Simulation summary

W-site Cu at the symmetric tilt grain boundary with (114) boundary plane and [1-10] tilt axis in C11b WSi$_{2}$, solute swapped for a W atom 1.1 Å from the plane of the boundary, one per 0.82 nm² of boundary area | r²SCAN (remark: not checked against measurements) | E$_{seg}$ vs. substitutional solute in bulk WSi$_{2}$ (E$_{seg}$ < 0: segregation favored) -1.78 eV